Computed values

bare Ge(100), with buckled dimers (p(2×2)), Co atom (bonded to 7 C, and to Ge of the surface) of intact adsorbed CoCp(CO)2, coverage 0.78 per nm² | r2SCAN+rVV10 | smallest bond length d(Co–C) 1.74 angstrom | largest bond length d(Co–C) 2.10 angstrom | adsorbate–substrate bond distance d(Co–Ge) 2.60 angstrom | height h above the top non-H atom of the adsorbate-free slab 2.0 angstrom
As_Ga near the HfO2/GaAs(110) interface, depth 4.9 Å in GaAs from interface 2, the lower (110) GaAs face in contact with HfO2, bonded to 4 As | HSE06 (remark: one site in one model; shallow levels aren't counted) | stable charge state q at EF = EV (GaAs) 2 e | stable charge state at the CBM of GaAs -2 e
GaN(10-10), with one F on each top Ga and one H on each top N, etch step *GaF + *NH + HF(g) + HF(g) → *GaF-F + *NH-H + HF(g) (HF splitting its H-F bond over GaF and NH, with a second HF as the proton's relay), 0.99 nm² cell | r2SCAN+rVV10 | length of the newly formed Ga–F bond in the product 1.83 angstrom | length of the newly formed N–H bond in the product 1.04 angstrom
the gas-phase silylation Mo(CH2CHCH2)Cp(CO)2 + Si2Cl6 → Mo(SiCl3)Cp(CO)2 + SiCl3CH2CHCH2 | transition-state theory with Eckart tunneling on r2SCAN-D4//ωB97X-D3(BJ) (remark: not checked against measurements) | log10 of the bimolecular rate constant in cm³/(molecule·s) at 100 °C (high-pressure limit) -43.2 | log10 of the bimolecular rate constant in cm³/(molecule·s) at 200 °C (high-pressure limit) -37.5 | log10 of the bimolecular rate constant in cm³/(molecule·s) at 300 °C (high-pressure limit) -33.8 | log10 of the bimolecular rate constant in cm³/(molecule·s) at 400 °C (high-pressure limit) -31.2
4H-SiC with a nitrided SiO2 dielectric on its polar faces, O atom (bonded to 2 Si at 1.62 to 1.68 Å with an angle of 118°; 3.1 Å from the defect's centre; 4.0 Å into the amorphous SiO2 from the interface at the Si face (0001) of 4H-SiC) at interstitial H (charge +1; 1.4 Å into the amorphous SiO2 from the interface at the Si face (0001) of 4H-SiC) in a stack | HSE06 ΔSCF (remark: atoms' shifts narrowly missed their lab check; one small model of the interface) | O 1s chemical shift from the average binding energy in the bulk-like region of the amorphous SiO2 in the absence of the defect 0.79 eV
corundum (Al2O3), carbon at the aluminum position paired with magnesium at the aluminum position (CAl–MgAl), charge -1, C1 symmetry, local vibrational mode: the 2nd highest of 2 | RPBE at r2SCAN's lattice (remark: its lab check passed, but had no case like this) | harmonic wavenumber ν̃ 1022 cm-1
hydroxyl-covered monoclinic HfO2(-111) with OH densities of 2.3 nm⁻² (terminal) and 2.3 nm⁻² (bridging), surface Hf atom (bonded to 6 O, and to Cl of the adsorbate; 1.6 Å below the adsorbate-free surface's top heavy atom) beside intact adsorbed HfCp2Cl2, adsorbed at a surface density of 0.76 × 10¹⁴ per cm² | PBEsol ΔSCF on r2SCAN+rVV10 geometries (remark: its lab check passed, but had no case like this; its calibration, in a metal, may not carry over; less sure for a transition metal in a compound) | EB(Hf 4f7/2) (adsorbate-free surface E_vac = 0, calibrated to one experimental line) 21.10 eV
alpha-Ga2O3 (space group R-3c), Mg on Ga's site, charge +1, no free-carrier scattering, 1e20 defects/cm³, averaged over directions | PBEsol (partly with r2SCAN force constants) + T-matrix and Boltzmann transport (remark: the same calculation in r2SCAN missed its lab check on dopants that give free carriers; the defect's scattering is probably a little low) | phonon heat conductivity at a temperature of 200 K 20.5 W/m-K | phonon heat conductivity at a temperature of 400 K 9.79 W/m-K | phonon heat conductivity at a temperature of 600 K 6.62 W/m-K
interface of SiO2 on Si0.5Ge0.5(001) (strained to match Si) with a nearby Si dangling bond whose three back bonds go to Ge, O and Si, 0.7 Å into the Si0.5Ge0.5 from interface 2, total charge 0, reaction: Si-H + HF → Si-F + H2 | r2SCAN + transition-state theory with a kT/h prefactor (remark: one path at one site in one model; the products have a lower arrangement; not checked against measurements) | log10 of the ZPE-corrected reverse rate constant in s⁻¹ at 125 °C -7.7 | log10 of the ZPE-corrected reverse rate constant in s⁻¹ at 400 °C 0.9
reactant complex of the gas-phase addition WOF4 + SiH3N(CH3)2 → W(N(CH3)2)(SiH3O)F4, in the singlet electronic state | r2SCAN-D4//ωB97X-D3(BJ) (remark: not checked against measurements) | relative enthalpy ΔH at 298 K (isolated reactants taken as zero) -55.9 kJ mol⁻¹
AlH3(N(CH3)3) adsorbed on Al/Ir-terminated IrAl(110) precovered with 15.6 Ir per nm², periodic surface cell of 1.02 square nanometres | rev-vdW-DF2 (remark: a bond is so stretched that an adsorbate may be little more than its pieces; an adsorbed state may be short-lived; it may split as it lands) | adsorbate net charge from Bader charge analysis 1.35 e | work function change upon adsorption, ΔΦ -2.76 eV | highest harmonic vibrational frequency of the adsorbate 3045 cm-1
reaction Ir(C2H4)2(acac)* → Ir(CH3C(O)CC(CH3)O)(C2H4)2* + H* on Ir(111) precovered with 7.4 Si per nm², 1.61 nm² cell, acac: acetylacetonate | harmonic transition-state theory on optB88-vdW//rev-vdW-DF2 (remark: the same calculation in rev-vdW-DF2 missed its lab check on clean surfaces' barriers; may be too fast, as any rise to the separated fragments isn't counted) | log10(kf/s⁻¹) at 200 °C -1.6 | log10(kf/s⁻¹) at 300 °C 0.9 | log10(kf/s⁻¹) at 400 °C 2.7 | log10 of the reaction probability per gas-surface collision at 300 °C 0.0